Computed values

formula & symmetry & case & method & remark & result & experiment \\
\hline
GeS2 & I-42d & +2.4% biaxial strain in the (110) plane, other dimensions held & HISS & without LO-TO splitting & top optical phonon 420 cm-1 & - \\
ordered NiS0.5Te0.5 & #115 & constrained to the Cu2STe lattice & DFT (PBEsol) & - & lowest optical phonon at the zone centre (negative if imaginary) 83.20 cm⁻¹ & - \\
TaCu & P-6m2 & - & vdW-DF & - & energy of formation 0.24 eV/atom & - \\
ordered KLaS0.5Se1.5 & #156 & - & HSE06 hybrid DFT & - & mean electron mass 0.62 m_e & - \\
Be1 Hg2 O3 & #44 & - & vdW-DF3-opt2 & - & volume 13.1 Å³/atom & - \\
Pt2 Te1 & #194 & - & r2SCAN meta-GGA & - & density of states within about 0.2 eV of the Fermi level 0.470 states/eV per atom; Drude plasma energy (mean over directions) 6.212 eV; Drude plasma energy (in the basal plane) 5.694 eV; Drude plasma energy (along c) 7.135 eV; resistivity times mean free path, ρλ (mean over directions) 10.45 10⁻¹⁶ Ω m²; resistivity times mean free path, ρλ (in the basal plane) 12.47 10⁻¹⁶ Ω m² & - \\
Cd1 O3 Ti1 & #161 & constrained to the MgTiO3 lattice & GW (G₀W₀@HSE06) & - & theoretical band gap 4.52 eV & unstrained Cd1 O3 Ti1 (phase not stated): band gap 2.8 eV \\
ScPtSn & F-43m & - & RPA@r²SCAN & - & energy of formation -1.04 eV/atom & - \\
Ag2 Se4 Si1 Sr1 & #121 & - & HSE06 hybrid DFT & - & volume 25.3 Å³/atom & - \\
Nb2Al & P63/mmc & - & SevenNet-l3i5 (machine-learned potential) & - & energy of formation -0.20 eV/atom & - \\
P2 Pd2 Zr1 & #164 & - & r2SCAN meta-GGA & - & volume 16.6 Å³/atom & - \\
ordered AlAs0.8Sb0.2 & #82 & - & PET-MAD-S 1.6 (machine-learned potential) & - & shear modulus (Hill average) 37.24 GPa; Young's modulus (Hill average) 93.29 GPa; elastic constant C11 104.7 GPa; elastic constant C12 37.66 GPa; elastic constant C13 46.10 GPa; elastic constant C33 96.19 GPa & - \\